Simulation summary

Task: estimate the harmonic transition-state theory on optB88-vdW//rev-vdW-DF2 result for the reaction Ru(C2H5)Cp(CO)2* → RuCp(CO)2* + C2H5* on Ru(0001) (remark: the same calculation in rev-vdW-DF2 missed its lab check on barriers).
Answer: decadic logarithm of the forward rate coefficient in s⁻¹ at 200 °C 8.8, decadic logarithm of the forward rate coefficient in s⁻¹ at 300 °C 9.6, decadic logarithm of the forward rate coefficient in s⁻¹ at 400 °C 10.1, log10 of the reverse reaction rate per site in s⁻¹ at unit coverages and 300 °C -0.6 and log10 of the reactive uptake coefficient per gas-surface collision at T = 300 °C 0.0

Q: What does harmonic transition-state theory on optB88-vdW//rev-vdW-DF2 give for the reaction CHCCHCCH* → CHCCH* + CHC* on Mo(321) (remark: the same calculation in rev-vdW-DF2 missed its lab check on barriers)?
A: The decadic logarithm of the forward rate coefficient in s⁻¹ at 200 °C is 4.2, the decadic logarithm of the forward rate coefficient in s⁻¹ at 300 °C is 5.8, the decadic logarithm of the forward rate coefficient in s⁻¹ at 400 °C is 7.0 and the log10 of the reverse reaction rate per site in s⁻¹ at unit coverages and 300 °C is 0.3.